First-principles data

We ran ωB97M-V/SMD//B3LYP-D4 with no outer waters on aqueous [Ce(C4H5O6)(H2O)6]²⁺ (square antiprismatic, doublet, ligand bound by 1 alcohol OH and 1 carboxyl O, protonated at alcohol O, carboxyl O and coordinated alcohol O; ligand, in any protonation state: L-tartrate) and found that its WBI of the Ce–O bond to the ligand's carboxyl group is 0.47, its Wiberg index for Ce bonding to the coordinated alcohol OH of the ligand is 0.28, its lowest Ce–OH2 Wiberg bond index is 0.29 and its largest Ce–O(water) Wiberg bond index is 0.33.